C7H2N2S2F3 (space group P-1, triclinic), wavelength: 589; HSE06 with independent particles, at long wavelengths; static refractive index (HSE06, independent-particle approximation): 2.01; zero-frequency IPA birefringence from the HSE06 band structure: 0.133